Simulation summary

We ran DFT-r2SCAN on cubic ZrIrBi (F4̄3m) and found that its average electronic contribution to the dielectric constant is 18.31.
We ran DFT-r2SCAN on orthorhombic Sr₂TmNbO₆ (Imm2) and found that its average electronic contribution to the dielectric constant is 4.18.
When orthorhombic PdSnS (Pca2₁) is calculated with DFT-r2SCAN, the average electronic contribution to the dielectric constant is 23.38.
We ran r2SCAN+rVV10 and r2SCAN on NH4In(HPO3)2 (P63mc) and found that its average electronic contribution to the dielectric constant is 2.57.
We ran r2SCAN+rVV10 and r2SCAN on monoclinic Ga₂AlAsTe₃ (Cm) and found that its average electronic contribution to the dielectric constant is 9.80.
We ran DFT-r2SCAN on Ge4SeS3 (P-1) and found that its average electronic contribution to the dielectric constant is 11.20, its average static dielectric constant is 18.3, its average polar optical phonon (POP) energy is 33 meV and its mean energy of the phonon modes ⟨Eph⟩ is 21 meV.
When monoclinic CuGe₂P₃ (Cc) is calculated with DFT-r2SCAN, the average electronic contribution to the dielectric constant is 15.90.
When chalcopyrite MgGeP₂ is calculated with DFT-r2SCAN, the average electronic contribution to the dielectric constant is 8.40, the average static dielectric constant is 10.6, the average polar optical phonon (POP) energy is 49 meV and the mean energy of the phonon modes ⟨Eph⟩ is 31 meV.
We ran DFT-r2SCAN on Sr2AgCuSe2F2 (P-4m2) and found that its average electronic contribution to the dielectric constant is 5.19.
When monoclinic AgZnGaSe₃ (Cm) is calculated with r2SCAN+rVV10 and r2SCAN, the average electronic contribution to the dielectric constant is 7.48.
When Bi2O2S (I4/mmm) is calculated with DFT-r2SCAN, the average electronic contribution to the dielectric constant is 9.75.
When orthorhombic Ca₂Si is calculated with DFT-r2SCAN, the average electronic contribution to the dielectric constant is 12.61.
When melilite-type Pr₂Be₂GeO₇ is calculated with DFT-r2SCAN, the average electronic contribution to the dielectric constant is 3.60, the average static dielectric constant is 11.2, the average polar optical phonon (POP) energy is 68 meV and the mean energy of the phonon modes ⟨Eph⟩ is 53 meV.
When hexagonal PrCl₂F (P6₃/mmc) is calculated with DFT-r2SCAN, the average electronic contribution to the dielectric constant is 3.10, the average static dielectric constant is 7.2, the average polar optical phonon (POP) energy is 35 meV and the mean energy of the phonon modes ⟨Eph⟩ is 24 meV.
We ran r2SCAN+rVV10 and r2SCAN on Sn4GeTe4Se (R3m) and found that its average electronic contribution to the dielectric constant is 40.42.
When monoclinic CaTi₂O₅ (C2) is calculated with DFT-r2SCAN, the average electronic contribution to the dielectric constant is 4.88.
When In2SbP (I-42d) is calculated with r2SCAN+rVV10 and r2SCAN, the average electronic contribution to the dielectric constant is 12.43.
When orthorhombic Cu₂CdGeSe₂S₂ (Fmm2) is calculated with DFT-r2SCAN, the average electronic contribution to the dielectric constant is 9.60.
When langasite-type La₃Zn₃SbSi₂O₁₄ is calculated with DFT-r2SCAN, the average electronic contribution to the dielectric constant is 3.58.
When orthorhombic Ag₃(PF₆)F₂ (C222) is calculated with r2SCAN+rVV10 and r2SCAN, the average electronic contribution to the dielectric constant is 2.51.
When tetragonal YOF (P4/nmm) is calculated with DFT-r2SCAN, the average electronic contribution to the dielectric constant is 3.18.
When CaSiO3 (P-1) is measured, the static permittivity is 6.17 (wollastonite, 293 K). When breyite (CaSiO₃) (P1̄) is calculated with DFT-r2SCAN, the average electronic contribution to the dielectric constant is 2.80, the average static dielectric constant is 8.7, the average polar optical phonon (POP) energy is 63 meV and the mean energy of the phonon modes ⟨Eph⟩ is 57 meV.
We ran DFT-r2SCAN on orthorhombic RuGa₂ (Fddd) and found that its average electronic contribution to the dielectric constant is 24.88.
We ran r2SCAN+rVV10 and r2SCAN on rhombohedral Cd₂TeS (R3m) and found that its average electronic contribution to the dielectric constant is 6.88.
We ran DFT-r2SCAN on monoclinic Cu₂HgSiSeS₃ (Cm) and found that its average electronic contribution to the dielectric constant is 8.92.
When monoclinic Cu₂CdGeTeS₃ (Cm) is calculated with DFT-r2SCAN, the average electronic contribution to the dielectric constant is 9.58.
Experimentally, MoSe2 (P63/mmc) has an electronic permittivity of 17.1 (2H, in the basal plane, infrared reflectivity) and a static permittivity of 17.8 (2H, in the basal plane, infrared reflectivity). When 2H-MoSe2 (P63/mmc) is calculated with DFT-r2SCAN, the average electronic contribution to the dielectric constant is 12.80, the average static dielectric constant is 13.1, the average polar optical phonon (POP) energy is 37 meV and the mean energy of the phonon modes ⟨Eph⟩ is 25 meV.
We ran DFT-r2SCAN on cubic In₄GeS₄ (Pa3̄) and found that its average electronic contribution to the dielectric constant is 7.39.
We ran DFT-r2SCAN on orthorhombic BaNiC₂ (Amm2) and found that its average electronic contribution to the dielectric constant is 11.42.
When tetragonal La₄YN₅ (I4) is calculated with DFT-r2SCAN, the average electronic contribution to the dielectric constant is 9.23.
When tetragonal Ag₃CuIn₄Te₈ (P4̄) is calculated with r2SCAN+rVV10 and r2SCAN, the average electronic contribution to the dielectric constant is 10.44.
We ran DFT-r2SCAN on TiRuAl2 (F-43m) and found that its average electronic contribution to the dielectric constant is 26.60.